[DFT-r2SCAN] Nb3Co3Al2 [R32]: volume = 14 Å³ per atom
[DFT-PBEsol] HfZrV6Ge4 [Amm2], biaxially strained by -2.4% in the (001) plane: calculated band gap = 0.0 eV